Calculated properties

removal of one oxygen atom from an isolated WOCl molecule to leave WCl / r2SCAN-D4//ωB97X-D3(BJ) (remark: not checked against measurements) / bond dissociation energy at 0 K 7.66 eV
SiHCl2_ads → SiHCl_ads + Cl_ads step on the Ru/Si-terminated surface of CsCl-type RuSi(110) / r2SCAN+rVV10//rev-vdW-DF2 (remark: not checked against measurements) / reaction energy (each species adsorbed separately) 0.67 eV
fluorinated wurtzite ZnO (10-10) surface with an F coverage of 11.9 nm⁻², ligand transfer F* + Hhfac → hfac* + HF, which hands hfac to a top Zn atom (originally bonded to 4 F and 1 O), 1.34 nm² cell / r2SCAN+rVV10 (remark: the surface is metastable, as it has a lower form) / length of the new O-Zn bond in the product 2.08 Å
H-terminated Ge(001)-(2×1) except at the reaction site, reaction SiH3* → SiH* + H2(g) (elimination from an adsorbed fragment; the group's H leaves with one of its own H atoms) at the two atoms of one dimer (Ge-SiH3 and Ge-H), 2.56 nm² cell / ωB97M-V//r2SCAN+rVV10 (remark: not checked against measurements) / reaction energy (to the separated products) 2.10 eV / reaction energy (to the adsorbed products, before desorption) 2.03 eV / desorption energy of the gaseous product 0.06 eV
the gas-phase dissociation AlMe3(thf) → AlMe3 + THF, thf: tetrahydrofuran / B2GP-PLYP-D3(BJ)//ωB97X-D3(BJ) (remark: not checked against measurements) / bond dissociation energy at 0 K 0.99 eV
tetragonal (P42/nmc) Hf0.5Zr0.5O2 co-doped with Al on 3.12% and Y on 3.12% of the cation sites, with compensating vacancies on 1.56% of the O sites, stress-free, one quasi-random Hf15Zr15AlYO63 cell / HSE06 on r2SCAN+rVV10 geometries (remark: the same calculation in r2SCAN+rVV10 missed its lab check) / energy relative to the polar Pca21 phase 16.7 meV per formula unit
amorphous InGaZnO4 of low density (4.75 g/cm³), O atom (neighbours Ga at 1.87 Å (which has 4 O), In at 2.09 Å (5 O), In at 2.21 Å (5 O), In at 2.54 Å (4 O); 2.4 Å from the defect) at an O vacancy (charge 0; the missing O was bonded to 2 In and 1 Ga; nearest metals Ga at 1.9 Å, In at 1.9 Å, In at 2.4 Å, Zn at 3.3 Å and Zn at 3.4 Å) / r2SCAN (remark: such values missed their lab check; a learned potential made the glass; the structure isn't a minimum in HSE06) / quadrupole coupling C_Q of ¹⁷O 3.66 MHz / field-gradient asymmetry η 0.30
the aqueous reaction SiHF2(SiH3) + H2O → SiHF2(OH) + SiH4, undissociated molecules at 1 mol/L in pure water, no explicit solvent / ωB97M-V/C-PCM//B3LYP-D4 (remark: checked against only a few measurements) / Gibbs energy of reaction at 25 °C -140.3 kJ/mol
gas-phase reaction Al(CH3CH(CH2)CH3)2(Me-amd) → Al(CH3NC(CH2)NCH3)(CH3CH(CH2)CH3) + CH3CH(CH3)CH3, Me-amd: N,N'-dimethylacetamidinate / optB88-vdW//PBE0-D3(BJ) (remark: the same calculation in ωB97M-V missed its lab check on main-group barriers) / activation enthalpy at 298 K (one step) 232.2 kJ/mol
Cr substituting for Zr in free-standing monolayer 1T-ZrSe2 / HSE06 / most stable charge with Fermi level in mid gap -1 e / highest stable charge 0.00 e / lowest stable charge -1 e
cubic VC (Fm-3m, #225), neutral vacant carbon site, removed C referred to the pure element / RPBE on rescaled r2SCAN geometries (remark: not checked against measurements; run without spin, though r2SCAN would give the crystal moments) / formation energy -0.76 eV
gas-phase dissociative ionization e⁻ + Te(iPr) → Te⁺ + iPr + 2 e⁻ / ωB97M-V//ωB97X-D3(BJ) (remark: not checked against measurements; a structure keeps a stray imaginary mode) / thermochemical threshold energy at 0 K 11.05 eV
gaseous CFClBr, name: bromochlorofluoromethyl radical / binary-encounter-Bethe (BEB) theory on Hartree-Fock orbitals with an ωB97M-V threshold (remark: not checked against measurements) / peak total electron-impact ionization cross section 9.04 Å² / electron energy at the peak of the ionization cross section 78 eV
the gas-phase dissociation RhCl2(NH2) → RhCl2 + NH2 / PBE0-D3(BJ)//ωB97X-D3(BJ) (remark: not checked against measurements; a ground state's spin is unsure) / bond dissociation energy at 0 K 2.09 eV
cubic BAs (F-43m), H on As's site, neutral, H relaxed off the site / r2SCAN / displacement of H from the lattice site 1.00 Å
reaction SiCl* + H* → HCl* + Si* on Co/Si-terminated CoSi(100) precovered with 16.2 Si per nm², 1.17 nm² cell / harmonic transition-state theory on rev-vdW-DF2 (remark: this method missed its lab check on clean surfaces' barriers; the surface itself rearranges; the layer rearranges into a lower form than its reference; an adsorbed state may be short-lived; the barrier may be far too high, as the path may not begin at the reactant's lowest pose; the layer is metastable) / log10 of the forward rate constant in s⁻¹ (200 °C, per site at unit coverages) -10.6 / log10 of the forward rate constant in s⁻¹ (300 °C, per site at unit coverages) -6.4 / log10 of the forward rate constant in s⁻¹ (400 °C, per site at unit coverages) -3.4